Calculated properties

compound, space group, case, theory, result
NbNiCu2, P4mm, on the lattice of MoNiCu2, GGA-PBEsol, min. optical phonon freq. at Γ (imag. as negative) 142.8 cm^-1
tetragonal Mg2AuRh, "P4/mmm, tetragonal", -, mBEEF, mean density of states in a window of roughly ±0.2 eV centred on EF 0.261 states/eV per atom